Computed values

rev-vdW-DF2 run on ilmenite magnesium metastannate finished: volume = 11.5 Å³ per atom
PET-OMat-S (machine-learned potential) run on Ti2WHfO8 (C222, orthorhombic), +1% biaxial strain in the (001) plane finished: volume = 13.0 Å³ per atom
GGA-PBE run on ZnSiPBi (R3m, rhombohedral), at 2 GPa finished: volume = 24.2 Å³ per atom
EAM (force field) run on PdNi3 (Cmmm, orthorhombic) finished: volume = 12.4 Å³ per atom
GGA-PBEsol run on TiCuRbN2 (P-4m2, tetragonal), -3% uniaxial strain along [100] finished: volume = 16.1 Å³ per atom
GGA-PBEsol run on NbHfCN (R3m, rhombohedral), +1.5% biaxial strain in the (0001) plane finished: volume = 11.5 Å³ per atom
PET-MAD-S 1.6 (machine-learned potential) run on ordered Cd0.5Mg0.5S0.5Se0.5 (P3m1, trigonal), +0.75% biaxial strain in the (0001) plane finished: volume = 26.0 Å³ per atom
GGA-PBEsol run on NbW (Pm-3m) finished: volume = 16.5 Å³ per atom